Computed values

Calculations on ditantalum silicide in I4/mcm, No. 140 (+3% isotropic strain within the (110) plane) with PET-OMAD-S (machine-learned potential) yield an energy relative to the unstrained cell of 27.39 meV/atom and a mean in-plane stress, positive in tension of 8.813 GPa.

Calculations on BeTe in F-43m (+0.8% biaxial strain in the (001) plane) with GFN1-xTB (tight binding) yield an energy relative to the unstrained cell of 1.294 meV/atom and a mean in-plane stress, positive in tension of 1.212 GPa.

With GGA-PBEsol, we obtain for Sr2ZnN2 in I4/mmm, No. 139 (+2.25% isotropic strain within the (001) plane) an energy relative to the unstrained cell of 7.784 meV/atom and a mean in-plane stress, positive in tension of 2.906 GPa.

Calculations on rock-salt SrSe in Fm-3m (+3% biaxial strain in the (001) plane) with PET-OMat-S (machine-learned potential) yield an energy relative to the unstrained cell of 15.74 meV/atom and a mean in-plane stress, positive in tension of 2.512 GPa.

With SCAN, we obtain for zinc-blende aluminum phosphide ((001) plane strained biaxially by -4.5%, remaining dimensions unchanged) an energy relative to the unstrained cell of 57.48 meV/atom and a mean in-plane stress, positive in tension of -10.99 GPa.

Calculations on body-centered tetragonal indium (under uniaxial strain of +2.4% in the [100] direction, other dimensions fixed) with MACE-MPA-0 (machine-learned potential) (remark: doubtful) yield an energy relative to the unstrained cell of 1.616 meV/atom and a uniaxial stress, positive in tension of 0.785 GPa.

Calculations on hexagonal zinc telluride in P6_3mc, No. 186 (+1.6% [0001] uniaxial strain) with GGA-PBEsol yield an energy relative to the unstrained cell of 1.728 meV/atom and a uniaxial stress, positive in tension of 1.406 GPa.

Calculations on BaAu2 in P6/mmm, No. 191 (-0.5% isotropic strain within the (10-10) plane) with MACE-MPA-0 (machine-learned potential) yield an energy relative to the unstrained cell of 0.225 meV/atom and a mean in-plane stress, positive in tension of -0.245 GPa.

With SCC-DFTB (tight binding), we obtain for fcc silver (-1.5% isotropic strain within the (001) plane) (remark: doubtful: the k-mesh, or the interpolation on it, may be too coarse) an energy relative to the unstrained cell of -0.353 meV/atom and a mean in-plane stress, positive in tension of -0.319 GPa.

Calculations on rock-salt yttrium monosulfide in Fm-3m, No. 225 (-1.6% isotropic strain within the (001) plane) with PET-OMAD-S (machine-learned potential) yield an energy relative to the unstrained cell of 9.079 meV/atom and a mean in-plane stress, positive in tension of -4.677 GPa.

Calculations on InAlSb2 in P-4m2, No. 115 (-0.75% isotropic strain within the (001) plane) with PET-OMAD-S (machine-learned potential) yield an energy relative to the unstrained cell of 0.699 meV/atom and a mean in-plane stress, positive in tension of -0.465 GPa.

Calculations on ScInN2 in P3m1, No. 156 ((0001) plane strained biaxially by +3.6%, remaining dimensions unchanged) with GGA-PBEsol yield an energy relative to the unstrained cell of 37.23 meV/atom and a mean in-plane stress, positive in tension of 10.70 GPa.

Calculations on BeZnSeTe in R3m (-3% biaxial strain in the (0001) plane, other dimensions held) with LDA yield an energy relative to the unstrained cell of 21.48 meV/atom and a mean in-plane stress, positive in tension of -5.675 GPa.

With GFN1-xTB (tight binding), we obtain for Si2GeSn in Pmm2, No. 25 (+0.75% isotropic strain within the (001) plane) an energy relative to the unstrained cell of 0.720 meV/atom and a mean in-plane stress, positive in tension of 0.646 GPa.

With MACE-MPA-0+D3(BJ) (machine-learned potential), we obtain for orthorhombic silicon disulfide (+3.6% [100] uniaxial strain) an energy relative to the unstrained cell of 0.673 meV/atom and a uniaxial stress, positive in tension of 0.226 GPa.

Calculations on MgMoN2 in P6_3/mmc, No. 194 (-1% isotropic strain within the (0001) plane) with GGA-PBE yield an energy relative to the unstrained cell of 4.098 meV/atom and a mean in-plane stress, positive in tension of -6.803 GPa.

Calculations on cesium peroxide in Immm, No. 71 (-1.2% isotropic strain within the (001) plane) with GGA-PBEsol yield an energy relative to the unstrained cell of 1.474 meV/atom and a mean in-plane stress, positive in tension of -0.637 GPa.

Calculations on zinc-blende indium phosphide in F-43m, No. 216 (-2% isotropic strain within the (110) plane) with vdW-DF-cx yield an energy relative to the unstrained cell of 8.165 meV/atom and a mean in-plane stress, positive in tension of -2.524 GPa.

Calculations on purple plague (AuAl2) in Fm-3m (+1.6% biaxial strain in the (110) plane) with EAM (force field) yield an energy relative to the unstrained cell of -12.67 meV/atom and a mean in-plane stress, positive in tension of -4.978 GPa.

With r²SCAN, we obtain for CaC2-type barium peroxide (sheared by +3% between the [110] and [001] axes) an energy relative to the unstrained cell of 1.486 meV/atom and a shear stress of 0.949 GPa.

With GGA-PBE, we obtain for delafossite AgInO2 in R-3m (+0.5% biaxial strain in the (0001) plane) an energy relative to the unstrained cell of 0.315 meV/atom and a mean in-plane stress, positive in tension of 0.882 GPa.

Calculations on zinc-blende CdS in F-43m (+2.4% biaxial strain in the (001) plane) with PET-OMAD-S (machine-learned potential) yield an energy relative to the unstrained cell of 3.825 meV/atom and a mean in-plane stress, positive in tension of 1.053 GPa.

With MACE-MPA-0 (machine-learned potential), we obtain for AlB2-type zirconium diboride (+0.5% isotropic strain within the (10-10) plane) an energy relative to the unstrained cell of 0.967 meV/atom and a mean in-plane stress, positive in tension of 2.957 GPa.

With EAM (force field), we obtain for Pt in Fm-3m (-3% biaxial strain in the (001) plane) an energy relative to the unstrained cell of 9.528 meV/atom and a mean in-plane stress, positive in tension of -3.754 GPa.

With GGA-PBEsol, we obtain for villiaumite (sodium fluoride) (+0.5% isotropic strain within the (001) plane) an energy relative to the unstrained cell of 0.185 meV/atom and a mean in-plane stress, positive in tension of 0.550 GPa.

Calculations on wurtzite gallium nitride in P6_3mc, No. 186 ((11-20) plane strained biaxially by +1.6%, remaining dimensions unchanged) with GGA-PBEsol yield an energy relative to the unstrained cell of 6.814 meV/atom.

Calculations on rutile tin dioxide (-1% isotropic strain within the (001) plane) with GGA-PBE yield an energy relative to the unstrained cell of 2.374 meV/atom and a mean in-plane stress, positive in tension of -2.723 GPa.

With r²SCAN, we obtain for rock-salt magnesium sulfide in Fm-3m, No. 225 (+2% [001] uniaxial strain) an energy relative to the unstrained cell of 2.668 meV/atom and a uniaxial stress, positive in tension of 2.362 GPa.

Calculations on zinc-blende gallium arsenide in F-43m, No. 216 (-3% isotropic strain within the (001) plane) with GGA-PBE yield an energy relative to the unstrained cell of 15.11 meV/atom and a mean in-plane stress, positive in tension of -3.528 GPa.

With PET-MAD-S 1.6 (machine-learned potential), we obtain for wurtzite aluminum nitride in P6_3mc, No. 186 (+3% [1-100] uniaxial strain) an energy relative to the unstrained cell of 9.543 meV/atom and a uniaxial stress, positive in tension of 9.713 GPa.

Calculations on w-indium nitride (-2.4% isotropic strain within the (0001) plane) with GGA-PBE yield an energy relative to the unstrained cell of 14.29 meV/atom and a mean in-plane stress, positive in tension of -6.037 GPa.

With PET-OMat-S (machine-learned potential), we obtain for O3-NaScO2 in R-3m, No. 166 (+1% isotropic strain within the (0001) plane) an energy relative to the unstrained cell of 2.287 meV/atom and a mean in-plane stress, positive in tension of 2.994 GPa.